Relaxed structures from a DFT study of S on O's site near the interface of amorphous HfO2 on monolayer WS2

They can include metastable forms and reference structures, such as a clean host or a free molecule. Learned potentials proposed many of the starting structures, and made any amorphous part.

A periodic cell (H16Hf92O191S65W32), relaxed in HSE06+D3(BJ):
396
Lattice="12.6809 10.9819 0 -12.6808 10.9819 0 0 0 19.6542" pbc="T T T"
S -0.313 20.678 1.443
S 1.259 1.457 1.459
S -3.492 4.194 1.502
S -0.329 4.199 1.472
S 2.836 4.207 1.47
S -5.088 6.947 1.48
S -1.912 6.942 1.464
S 1.253 6.964 1.453
S 4.426 6.982 1.484
S 7.6 6.955 1.473
S -9.824 9.701 1.466
S -6.667 9.696 1.489
S -3.489 9.722 1.491
S -0.313 9.721 1.462
S 2.856 9.725 1.484
S 6.01 9.72 1.507
S 9.184 9.723 1.494
S -8.258 12.448 1.458
S 1.264 12.45 1.512
S 7.588 12.45 1.494
S -5.071 12.45 1.466
S -1.893 12.458 1.519
S 4.421 12.454 1.511
S 10.765 12.456 1.498
S -6.665 15.189 1.471
S -3.476 15.177 1.5
S -0.313 15.176 1.507
S 2.841 15.181 1.528
S 6.006 15.182 1.504
S -1.903 17.914 1.47
S 1.269 17.921 1.483
S 4.415 17.939 1.511
W -0.323 0.533 3.007
W 1.258 3.286 3.022
W -6.667 6.041 3.044
W -3.499 6.038 3.027
W -0.318 6.036 3.014
W 2.841 6.05 3.001
W 6.011 6.041 3.021
W -8.251 8.792 3.039
W -5.086 8.78 3.024
W -1.891 8.779 3.004
W 1.265 8.786 3.012
W 4.429 8.795 3.043
W 7.591 8.78 3.027
W -9.84 11.534 3.018
W -6.664 11.533 3.009
W -3.501 11.541 3.037
W 9.177 11.54 3.041
W -8.255 14.278 3.015
W -5.085 14.277 3.024
W 7.598 14.277 3.047
W -3.5 17.02 3.026
W -0.317 17.018 3.038
W -1.892 19.758 2.999
W 1.267 19.764 3.01
W -1.901 3.299 3.051
W -0.316 11.522 3.054
W 2.841 11.535 3.063
W 6.01 11.536 3.059
W -1.902 14.283 3.069
W 1.26 14.27 3.078
W 4.431 14.275 3.069
W 2.845 17.021 3.058
S 2.845 4.235 4.549
S -3.485 9.676 4.541
S 9.197 9.672 4.539
S -0.312 20.665 4.545
S 1.24 1.445 4.552
S -3.492 4.218 4.595
S -0.305 4.219 4.583
S 4.424 6.949 4.572
S -5.076 6.962 4.583
S -1.908 6.952 4.554
S 1.27 6.953 4.563
S 7.592 6.953 4.575
S -9.843 9.708 4.576
S -6.66 9.712 4.583
S -0.311 9.669 4.562
S 2.836 9.687 4.591
S 6.019 9.693 4.602
S -8.241 12.442 4.553
S -5.099 12.45 4.578
S -1.924 12.434 4.606
S 1.249 12.429 4.614
S 4.429 12.443 4.619
S 7.598 12.45 4.604
S 10.774 12.431 4.588
S -6.676 15.194 4.57
S -3.512 15.2 4.593
S -0.322 15.211 4.615
S 2.854 15.197 4.623
S 6.023 15.202 4.603
S -1.918 17.941 4.562
S 4.436 17.948 4.598
S 1.263 17.951 4.588
H -3.665 10.117 6.699
H 9.003 10.074 6.693
H -1.405 7.494 6.902
S -9.935 13.356 6.871
H -1.388 18.409 6.934
H -3.709 3.401 7.166
O 2.482 13.012 7.239
H -3.705 14.395 7.172
O -0.817 10.679 7.256
O 11.885 10.659 7.278
O -0.68 2.577 7.429
O -0.559 7.561 7.353
O 9.13 10.745 7.367
O -3.552 10.785 7.379
O -0.64 13.559 7.35
H 6.302 16.407 7.449
O -0.534 18.493 7.366
H -6.391 16.398 7.479
O -5.95 6.285 7.568
O 6.749 6.269 7.56
Hf -1.986 12.192 7.565
Hf 10.685 12.158 7.552
O 1.592 15.747 7.636
O 1.483 4.838 7.715
O 3.595 6.567 7.675
O 3.638 17.591 7.661
O 4.289 9.776 7.841
O 5.325 14.853 7.814
O -8.382 9.79 7.894
O -3.757 13.794 7.929
O 8.9 13.774 7.914
O -7.316 14.886 7.889
O -10.772 9.77 7.99
O 1.892 9.786 7.959
Hf 3.552 4.653 8.282
Hf 3.086 11.497 8.331
O -7.503 12.053 8.335
O 5.166 12.056 8.265
Hf 1.033 13.839 8.341
Hf 3.593 15.701 8.303
O -1.716 5.016 8.368
Hf -0.043 9.329 8.41
Hf -9.571 11.454 8.4
O -1.679 15.984 8.364
Hf -0.042 20.265 8.415
Hf 0.916 2.948 8.495
O -5.119 8.965 8.524
O 7.551 8.954 8.515
Hf 0.033 5.9 8.607
Hf 3.227 8.2 8.629
Hf 0.097 16.801 8.59
Hf -9.437 8.2 8.666
Hf -6.087 13.572 8.71
Hf 6.581 13.562 8.673
Hf -6.698 10.196 8.911
Hf 5.963 10.19 8.859
O 1.245 7.572 9.089
O 1.283 18.5 9.085
O 1.119 1.12 9.272
Hf -5.486 7.028 9.283
Hf 7.194 7.013 9.277
O -5.18 11.635 9.306
O 7.484 11.634 9.27
O 1.043 12.106 9.312
O -1.982 8.836 9.434
Hf 9.087 10.036 9.428
Hf -3.581 10.051 9.439
O -1.975 19.818 9.425
O -3.588 6.432 9.48
O -2.223 11.704 9.462
O 10.443 11.695 9.45
O -3.574 17.408 9.461
Hf -3.082 4.404 9.65
O 5.282 8.05 9.57
O -7.385 8.068 9.604
O 2.962 14.189 9.605
O -5.182 15.368 9.613
Hf -3.066 15.385 9.641
O 7.477 15.362 9.589
O 2.886 3.197 9.66
O 0.485 4.305 9.949
O 0.561 15.235 9.906
O 3.709 5.494 10.209
O 3.711 16.519 10.19
O 3.155 11.162 10.34
O 0.406 9.754 10.365
O -9.497 11.151 10.377
O 0.443 20.697 10.364
O -0.489 6.578 10.52
O 5.946 13.507 10.54
O -0.481 17.525 10.476
O -1.592 3.191 10.636
O -6.719 13.513 10.575
O -1.573 14.171 10.616
O 3.046 8.28 10.751
O 5.77 10.545 10.789
O -6.892 10.553 10.839
O 3.057 19.258 10.784
O -4.234 8.542 10.895
O 8.456 8.528 10.882
Hf -2.472 7.357 10.98
O 8.539 13.609 11.046
Hf -2.462 18.326 10.963
O -6.193 6.201 11.11
O 6.481 6.204 11.11
O -4.124 13.616 11.063
Hf 0.859 8.009 11.202
Hf -11.503 11.502 11.206
Hf 1.172 11.523 11.206
Hf 0.876 18.933 11.201
Hf 4.601 6.958 11.29
O 8.867 10.912 11.335
Hf 10.295 12.536 11.345
Hf 4.618 17.943 11.326
O -2.436 5.348 11.411
O -3.791 10.919 11.357
Hf 7.091 12.027 11.441
Hf -2.37 12.543 11.356
O -2.415 16.321 11.404
Hf 2.984 3.975 11.521
Hf -5.565 12.038 11.474
Hf 2.958 14.966 11.478
Hf -5.82 15.133 11.604
Hf 6.846 15.121 11.584
Hf -0.503 4.692 11.715
Hf -0.476 15.649 11.658
Hf -8.634 10.177 11.928
Hf 4.027 10.175 11.872
O 1.516 5.345 12.028
O 1.52 16.384 11.99
O 1.801 2.276 12.137
O 1.804 13.284 12.121
O -1.036 19.243 12.148
O -0.636 0.755 12.204
O -1.052 8.293 12.171
O -0.63 11.752 12.234
O 4.892 15.207 12.315
O -7.762 15.188 12.353
O -7.459 8.578 12.528
O 5.201 8.579 12.503
O -10.619 10.235 12.507
O 2.047 10.201 12.481
Hf -4.406 9.289 12.807
Hf 8.276 9.289 12.789
O -3.394 7.391 13.03
O 1.523 7.852 13.046
O -3.389 18.374 13.021
O -4.487 4.664 13.066
O 3.77 6.509 13.142
O -8.129 11.603 13.106
O 4.536 11.596 13.064
O -5.797 13.4 13.092
O 6.863 13.395 13.063
O -4.468 15.655 13.078
O 1.531 18.855 13.052
O -5.538 10.862 13.22
O 7.124 10.853 13.188
O 3.77 17.503 13.162
O -2.857 12.675 13.336
O 9.816 12.669 13.323
O -0.378 3.559 13.414
O -0.359 14.565 13.395
O -2.72 9.824 13.576
O 9.965 9.827 13.55
O 2.819 3.991 13.739
O -0.5 6.13 13.656
O 2.797 15 13.71
O -0.472 17.134 13.686
Hf 1.814 6.053 14.009
Hf 1.799 17.045 14.009
Hf -1.615 7.941 14.096
Hf -1.612 18.925 14.081
Hf 1.341 2.583 14.174
O -6.642 5.942 14.22
O 6.046 5.947 14.225
Hf -1.484 11.338 14.168
Hf 11.196 11.342 14.157
Hf 1.338 13.573 14.166
Hf 5.024 7.72 14.341
Hf -4.12 13.998 14.326
Hf 8.548 13.99 14.309
Hf -4.611 6.277 14.429
Hf -7.65 7.721 14.37
O -5.488 8.303 14.426
O 7.193 8.309 14.409
Hf 1.617 9.431 14.396
Hf -4.604 17.269 14.433
Hf 1.618 20.42 14.412
Hf 4.672 4.455 14.487
Hf -6.753 11.873 14.493
Hf 5.904 11.872 14.455
Hf 4.652 15.446 14.469
O -0.415 9.58 14.577
O -0.413 20.57 14.555
O -10.958 11.51 14.701
O 1.717 11.508 14.677
O 3.57 9.086 14.846
O -9.103 9.093 14.857
Hf -1.101 4.772 15.197
O -2.67 6.167 15.167
O -7.863 13.476 15.19
O 4.804 13.481 15.159
Hf -1.091 15.763 15.206
O -2.656 17.162 15.167
O 0.959 4.553 15.344
O 0.964 15.533 15.35
O -0.221 1.747 15.377
O 1.367 7.522 15.388
O -0.22 12.735 15.374
O 1.368 18.509 15.397
O -2.481 3.265 15.482
O -4.85 4.524 15.54
O 3.47 5.841 15.486
O -2.469 14.255 15.492
O 3.463 16.82 15.494
O -5.131 12.773 15.585
O 7.535 12.76 15.556
O -4.842 15.52 15.551
O -6.954 10.296 15.706
O 5.716 10.304 15.685
O -2.473 11.515 15.845
O 10.208 11.512 15.833
O -2.722 8.698 15.914
O 9.987 8.701 15.904
O 2.279 2.577 16.141
O 2.281 13.56 16.127
O -0.678 6.533 16.438
O -7.424 7.798 16.393
O 5.249 7.804 16.371
O -4.819 6.929 16.509
O 7.866 6.948 16.509
O -0.665 17.491 16.474
Hf -5.595 8.893 16.616
Hf 7.069 8.9 16.591
O -7.373 15.495 16.631
O 5.302 15.485 16.62
O -11.013 9.661 16.665
O 1.665 9.658 16.653
Hf -11.381 11.694 16.745
Hf 1.301 11.69 16.729
Hf -8.77 9.498 16.872
Hf 3.905 9.497 16.857
Hf -1.442 2.08 17.059
Hf -2.486 7.103 17.142
Hf -1.434 13.059 17.066
Hf -8.432 13.423 17.14
Hf 4.251 13.423 17.12
Hf -2.47 18.094 17.144
O -0.835 4.073 17.178
O -4.584 10.514 17.2
O 8.095 10.502 17.185
O -0.824 15.045 17.188
Hf 1.243 3.975 17.314
Hf 0.848 7.715 17.262
O -9.325 11.504 17.336
O 3.355 11.502 17.316
Hf 1.249 14.95 17.317
Hf 0.859 18.692 17.274
Hf -5.463 5.06 17.355
Hf -2.401 10.175 17.382
Hf 10.284 10.175 17.376
O -0.591 11.099 17.439
O 12.088 11.106 17.444
Hf -5.459 16.059 17.362
Hf 3.822 5.982 17.465
Hf 7.759 12.521 17.523
Hf 3.823 16.955 17.471
Hf -4.915 12.534 17.552
O 3.076 7.904 17.818
O 3.08 18.883 17.825
O 1.652 5.912 17.865
O 5.817 12.54 17.943
O 1.667 16.885 17.877
O 0.562 2.209 18.034
O -1.043 8.444 17.96
O -6.861 12.544 17.96
O 0.578 13.178 18.032
O -1.021 19.433 17.956
O 3.267 3.994 18.062
O 3.272 14.96 18.066
O -7.018 9.438 18.166
O 5.657 9.434 18.154
O 9.754 12.246 18.205
O -2.917 12.252 18.22
O -4.846 14.421 18.172
O 7.837 14.404 18.157
O -3.491 16.64 18.249
O -3.499 5.648 18.252
O -3.68 8.503 18.291
O 9.041 8.514 18.302
O -6.998 6.071 18.544
O 5.683 6.101 18.535
H -6.834 10.311 18.532
H 5.841 10.302 18.53
H -3.13 4.863 18.662
H -3.122 15.854 18.657
H -6.833 6.846 19.086
H 5.841 6.892 19.055
H -3.796 8.358 19.23
H 8.941 8.372 19.243
